Mo4TeSe2S5, two-dimensional (2D) nanosheet by WC (remark: doubtful: it includes the strain energy of another functional's geometry) → enthalpy of mixing from the two-dimensional end members Mo2SeS3 and Mo2Te3Se of the same structure type -3.597 meV atom⁻¹
Mo4Te5Se2S, two-dimensional (2D) nanosheet by PBEsol → enthalpy of mixing from the two-dimensional end members Mo2SeS3 and Mo2Te3Se of the same structure type -0.180 meV atom⁻¹
Mo2Te2SeS, two-dimensional (2D) nanosheet by PBEsol → enthalpy of mixing from the two-dimensional end members Mo2SeS3 and Mo2Te3Se of the same structure type 3.005 meV atom⁻¹